Simulation summary

We ran PBEsol on Ge₂SiC in Pmm2 (at 5 GPa) and found that its density of states within about 0.4 eV of the Fermi energy is 0.143 states/eV per atom.

When Sc₄Se₃Te₃ in Pm is calculated with PBE+D3(BJ), the density of states within about 0.4 eV of the Fermi energy is 0.119 states/eV per atom.

We ran PBE on Hf₂TaSi₃C₆ in P3m1 (fixed TaTi₂Si₃C₆ cell) (remark: doubtful: the average over energy may be far from the value at the Fermi level itself, and can even change the other way) and found that its density of states within about 0.4 eV of the Fermi energy is 0.174 states/eV per atom.

We ran PBE on Hf2CN in C2/m (-3% uniaxial strain along [100]) and found that its density of states within about 0.4 eV of the Fermi energy is 0.203 states/eV per atom.

When SnSi₅C₄Ge₂ in P3m1 (+1.5% biaxial strain parallel to (101̄0), zero out-of-plane strain) is calculated with GFN1-xTB (tight binding), the density of states within about 0.4 eV of the Fermi energy is 0.099 states/eV per atom, the total energy per atom referenced to zero strain is 6.515 meV atom⁻¹ and the mean in-plane normal stress in the tension-positive convention is 4.379 GPa.

When Mo12Pt2AgAl in P2/m is calculated with PBEsol, the density of states within about 0.4 eV of the Fermi energy is 0.837 states/eV per atom.

We ran PBE on TiNb₂TaO₈ (titanium niobium tantalum oxide) in Pm (+3.6% biaxial strain parallel to (010)) and found that its density of states within about 0.4 eV of the Fermi energy is 0.434 states/eV per atom, its mean in-plane normal stress in the tension-positive convention is 9.638 GPa and its spin polarization around the Fermi energy is 5.13 %.

We ran PBEsol on HfTi3AlN3 in P-6m2 and found that its density of states within about 0.4 eV of the Fermi energy is 0.284 states/eV per atom.